First-principles data

Task: estimate the r2SCANh result for Zn8Cu16GeSi8Te15S16 in P1, triclinic.
Answer: volume per atom 22 Å3/atom